Computed values

With LDA, we obtain for AsCuSe₄ in C2/m a density of states within about 0.2 eV of the Fermi level of 0.539 states/eV per atom.
Calculations on vanadium(II) oxide (VO) in P-62m (on the lattice of TiO) with LDA yield a density of states within about 0.2 eV of the Fermi level of 1.256 states/eV per atom, a spin polarisation near the Fermi level of 29.25 % and a largest spin moment on one atom of 0.718 μB.
With r²SCAN, we obtain for AlCoFeGaHf₂Ni₂ in Pmm2 (on the lattice of Ti2FeCoNi2GaAl) a density of states within about 0.2 eV of the Fermi level of 0.336 states/eV per atom and a largest spin moment on one atom of 1.241 μB.
With AM05, we obtain for dicobalt trisulfide (Co₂S₃) in R-3c a density of states within about 0.2 eV of the Fermi level of 0.304 states/eV per atom.